First-principles data

| Crystal | Case | Method | Remark | O 1s core-level shift (CLS) from the mean O binding energy in the pristine film [eV] |
|---|---|---|---|---|
| non-crystalline In–Ga–Zn oxide with [In]:[Ga]:[Zn] = 1:1:2 | O atom (neighbours Ga at 1.92 Å (which has 5 O), Zn at 2.04 Å (4 O), Zn at 2.14 Å (4 O), In at 2.19 Å (6 O); 2.29 Å from the defect) at an O vacancy holding one H (charge +1; as H on metal; the missing O was bonded to 1 In, 1 Ga and 2 Zn; nearest metals Zn at 1.6 Å, In at 2.0 Å, Ga at 2.5 Å, Zn at 3.1 Å and Zn at 3.3 Å) | r2SCAN ΔSCF | not checked against measurements; a learned potential made the glass; includes a lasting rearrangement of the glass; without the cell's charged background, about 0.2 eV higher per unit of positive charge | -0.03 |